First-principles data

Within rev-vdW-DF2, BiSb3O6 (space group P1) is found to have a net magnetic moment of 0.00 μB/atom.

CaSbS2Br (space group Pnma) was studied in r2SCAN, where its net magnetic moment equals 0.00 μB/atom.

Within r2SCAN+rVV10, AuAgCs2I4 (space group Cm) is found to have a net magnetic moment of 0.00 μB/atom.

ZnMgNF (space group P4/mmm) was studied in r2SCAN, where its net magnetic moment equals 0.00 μB/atom.

Within r2SCAN+rVV10, Tl2Sr3Ge (space group Cmcm) is found to have a net magnetic moment of 0.00 μB/atom.

H2O2 (space group P41212) was studied in HSE06, where its net magnetic moment equals 0.00 μB/atom.

WAlGe (space group P3212) was studied in r2SCAN, where its net magnetic moment equals 0.00 μB/atom.

Within r2SCAN+rVV10, GaFeCu2Te4 (space group P-4m2) is found to have a net magnetic moment of 0.00 μB/atom.

BiSn (space group Fm-3m) was studied in r2SCAN+rVV10, where its net magnetic moment equals 0.00 μB/atom.

KNaC2N2 (space group R-3m) was studied in r2SCAN+rVV10, where its net magnetic moment equals 0.00 μB/atom.

CoV3 (space group Pm-3n) was studied in r2SCAN, where its net magnetic moment equals 0.00 μB/atom.

Within r2SCAN, Hg3BO3 (space group R-3) is found to have a net magnetic moment of 0.00 μB/atom.

Within PBEsol, Ba6Pd2Si (space group P-62m) is found to have a net magnetic moment of 0.00 μB/atom.

Within r2SCAN+rVV10, Cu3TlTe3 (space group P63/m) is found to have a net magnetic moment of 0.00 μB/atom.

Within r2SCAN+rVV10, AuLi2Sb (space group R3m) is found to have a net magnetic moment of 0.00 μB/atom.

AgPd2H2 (space group P63/mmc) was studied in r2SCAN, where its net magnetic moment equals 0.00 μB/atom.

Within r2SCAN+rVV10, In2Te3 (space group R-3c) is found to have a net magnetic moment of 0.00 μB/atom.

Within r2SCAN, In3Ca4Ge4 (space group C2/m) is found to have a net magnetic moment of 0.00 μB/atom.

Within HSE06, WMgPb2O6 (space group R3) is found to have a net magnetic moment of 0.00 μB/atom.

CuSCN (space group P63mc) was studied in r2SCAN+rVV10, where its net magnetic moment equals 0.00 μB/atom.

SnMgN2 (space group Pmc21) was studied in r2SCAN+rVV10, where its net magnetic moment equals 0.00 μB/atom.

ScGaN2 (space group Pmc21) was studied in r2SCAN+rVV10, where its net magnetic moment equals 0.00 μB/atom.

Mg2CuCsTe3 (space group Ama2) was studied in r2SCAN+rVV10, where its net magnetic moment equals 0.00 μB/atom.

Ti2ZrO6 (space group I-42d) was studied in r2SCAN, where its net magnetic moment equals 0.00 μB/atom.